First-principles data

Calculations on Mg2Cu (No. 70) (cell axes in order of increasing length a, b, c) with LAK (remark: not checked against measurements) yield a Sharvin conductance per unit area through the (001) plane of 0.468 ×10¹⁵ S/m², a Sharvin conductance per unit area through the (100) plane of 0.581 ×10¹⁵ S/m², a Sharvin conductance per unit area through the (010) plane of 0.518 ×10¹⁵ S/m², a Sharvin conductance per unit area through the (110) plane of 0.559 ×10¹⁵ S/m², a Sharvin conductance per unit area through the (101) plane of 0.575 ×10¹⁵ S/m² and a Sharvin conductance per unit area through the (011) plane of 0.504 ×10¹⁵ S/m².
With HSE06, we obtain for interstitial O in amorphous In-Zn oxide (In:Zn = 1:5) (at a site where it rests at charge 0 as a peroxide ion, with O bonded to Zn at 2.05 Å, In at 2.39 Å, and O bonded to Zn at 2.03 Å, Zn at 2.22 Å) (remark: a learned potential made the glass; not checked against measurements, and a related check on crystals missed; the RPA puts such levels lower in energy; one site in one model) a (2-/0) defect level below the bottom of the conduction band of 0.40 eV.
With r2SCAN, we obtain for an O atom (bonded to 2 Ga and 1 Zn; 1.88 Å from the defect) at interstitial H (charge -1; as a hydroxyl; nearest metals Zn at 2.7 Å, Ga at 2.7 Å, Zn at 2.7 Å, In at 2.8 Å and In at 3.0 Å) in a-InGaZnO (In:Ga:Zn = 4:2:3) (remark: not checked against measurements; a learned potential made the glass; metals trap two of the electrons, and in HSE06 such forms are almost never as stable as charge +1; includes a lasting rearrangement of the glass; without the cell's charged background, about 0.2 eV higher per unit of positive charge; with the core hole its sign may differ) an O 1s binding energy shift without final-state effects, relative to the O average in the defect-free film of 0.21 eV and an initial-state O 1s core-level binding energy shift relative to the same atom in the defect-free structure of 0.16 eV.
With HISS, we obtain for N on O's site in amorphous In-Ga-Zn oxide (In:Ga:Zn = 2:3:1) (at an O site originally bonded to Ga at 1.87 Å, In at 2.12 Å, In at 2.14 Å, Fermi level at the conduction band minimum, against ½N2 and ½O2) (remark: a learned potential made the glass; not checked against measurements, and a related check on crystals missed; a single hole may be bound too weakly; one site in one model) a formation energy in charge state 0 of 4.67 eV.